First-principles data

formula, case, method, closest bonding distance of adsorbate F to surface W [angstrom]
W(110) with adsorbed F2 and no other surface species or termination layer, "coverage 0.88 per nm², reacted: split into 2 × F (on W), 1 F-F bond opened", RPBE, 2.16